Computed values

Formula	Symmetry	System	measured	Method	Result
RbY2TlS4(11-20) surface	P-6m2	film 4.0 angstroms in thickness	-	HSE06	calculated minimum vertical band gap 3.737 eV
Sr2LuNbO6	P21/c	(010) surface, 8.7 Å film	-	PBEsol	calculated minimum vertical band gap 2.884 eV
Ga3Al2P5	Imm2	-	-	PBEsol+D3(BJ)	calculated minimum vertical band gap 1.572 eV
MgAg2TiS4	I-4	(100) surface, 8.5 Å film	-	HSE06	calculated minimum vertical band gap 2.208 eV
Li2CN2(100) surface	I4/mmm	film 7.3 angstroms in thickness	-	r²SCAN	calculated minimum vertical band gap 4.093 eV
In3SeF7	P3m1	two-dimensional structure, layer number N = 1	-	HISS	calculated minimum vertical band gap 4.941 eV
PbBi2S4	R-3m	two-dimensional structure, layer number N = 1	-	HSE06	calculated minimum vertical band gap 1.784 eV
SnO2	Fd-3m	-	SnO2 (P42/mnm): band gap 3.5 eV (approximate)	LAK	calculated minimum vertical band gap 2.732 eV
Cd3ZnS2Se2(010) surface	Amm2	film 5.3 angstroms in thickness	-	HSE06	calculated minimum vertical band gap 2.342 eV
MgHgTe2	Pmn21	(100) surface, 11.5 Å film	-	SCAN+rVV10	calculated minimum vertical band gap 1.424 eV
ZnO2(001) surface	Pa-3	film 7.3 angstroms in thickness	-	PBEsol	calculated minimum vertical band gap 2.111 eV
Cd4SnS3Te2	R3m	(11-20) surface, 4.1 Å film	-	r²SCAN	calculated minimum vertical band gap 2.352 eV
Ga3Al2PAs4	Cm	-	-	PBEsol	calculated minimum vertical band gap 1.163 eV
Tl2ZnF4	I4/mmm	-	-	HLE16	calculated minimum vertical band gap 5.723 eV
Sc2Bi2Sb2Te9	Cm	sheet, 2 layers	-	HSE03	calculated minimum vertical band gap 1.237 eV; hole effective mass mh* harmonically averaged over directions 1.959 m_0
CdZn4SeTe4(11-20) surface	R3m	film 8.6 angstroms in thickness	-	r²SCAN	calculated minimum vertical band gap 2.111 eV
Ge5Si	P-62m	-	-	SCAN	calculated minimum vertical band gap 0.185 eV
LiCaGaN2(010) surface	P2_1/c	film 10.3 angstroms in thickness	-	HSE06	calculated minimum vertical band gap 2.727 eV
Y2GeCl2	P-3m1	two-dimensional structure, layer number N = 1	-	HSE06+D3	calculated minimum vertical band gap 1.097 eV
AgVF6(100) surface	C2/m	film 11.8 angstroms in thickness	-	HSEsol+SOC	calculated minimum vertical band gap 2.076 eV
FrNbF6	R-3	-	-	HSE06	calculated minimum vertical band gap 7.635 eV
Ba4SSe3(11-20) surface	R-3m	film 4.6 angstroms in thickness	-	HISS	calculated minimum vertical band gap 3.546 eV
Ag2CdSiSe2Te2	Fmm2	(110) surface, 9.1 Å film	-	LDA	calculated minimum vertical band gap 1.076 eV
ZnS2C2O6F6	R-3	two-dimensional structure, layer count 2	-	HSE06+D3	calculated minimum vertical band gap 8.333 eV; hole effective mass mh* harmonically averaged over directions 2.058 m_0